Simulation summary

IrRhRuTa (Pmmm), recoil-free γ-ray resonance absorption by iridium-193 / DFT-r2SCAN / nuclear quadrupole splitting of Ir -0.42 mm/s / principal EFG component Vzz at the Ir site -2.65 ×10²¹ V/m² / EFG asymmetry parameter η at the Ir site 0.44
CoGaIrMn (F4̄3m), recoil-free γ-ray resonance absorption by iridium-193 / DFT-r2SCAN / nuclear quadrupole splitting of Ir 0.66 mm/s / principal EFG component Vzz at the Ir site 4.27 ×10²¹ V/m² / EFG asymmetry parameter η at the Ir site 0.00
Au₂Ca₈Pd (C2/m), recoil-free γ-ray resonance absorption by gold-197 / DFT-r2SCAN / nuclear quadrupole splitting of Au 0.33 mm/s / principal EFG component Vzz at the Au site 3.06 ×10²¹ V/m² / EFG asymmetry parameter η at the Au site 0.24
Au₂Sc₃Zn₉ (Immm), recoil-free γ-ray resonance absorption by gold-197 / DFT-r2SCAN / nuclear quadrupole splitting of Au -0.27 mm/s / principal EFG component Vzz at the Au site -2.48 ×10²¹ V/m² / EFG asymmetry parameter η at the Au site 0.43